{"compound": "wurtzite GaN with Be on 25% of the cation sites and Hf on 25% of the cation sites", "system": "stress-free, one quasi-random Ga24Be12Hf12N48 cell", "method": "r²SCAN+rVV10", "average effective coordination number of Ga": 3.9, "mean bond length around Ga [Å]": 1.946, "average effective coordination number of Be": 3.5, "mean bond length around Be [Å]": 1.771, "average effective coordination number of Hf": 4.2, "mean bond length around Hf [Å]": 2.066}
{"compound": "boron-doped wurtzite GaN (16.7% of cation sites)", "system": "(0001) film, equibiaxial strain 0%, one SQS realization, cell contents Ga₄₀B₈N₄₈", "method": "r²SCAN+rVV10", "average effective coordination number of Ga": 4.0, "mean bond length around Ga [Å]": 1.934, "average effective coordination number of B": 3.8, "mean bond length around B [Å]": 1.625, "average effective coordination number of N": 3.4, "mean bond length around N [Å]": 1.828}
{"compound": "layered hexagonal (held flat) GaN with In on 41.7% of the cation sites", "system": "stress-free, one quasi-random Ga28In20N48 cell", "method": "r²SCAN+rVV10", "average effective coordination number of Ga": 3.5, "mean bond length around Ga [Å]": 1.962, "average effective coordination number of In": 4.2, "mean bond length around In [Å]": 2.164, "average effective coordination number of N": 3.5, "mean bond length around N [Å]": 2.026}
{"compound": "NaCl-type GaN with In substituting 33.3% of the cations", "system": "σ = 0, single SQS configuration, Ga₃₂In₁₆N₄₈", "method": "r²SCAN+rVV10", "average effective coordination number of Ga": 4.8, "mean bond length around Ga [Å]": 2.071, "average effective coordination number of In": 5.8, "mean bond length around In [Å]": 2.276, "average effective coordination number of N": 4.9, "mean bond length around N [Å]": 2.126}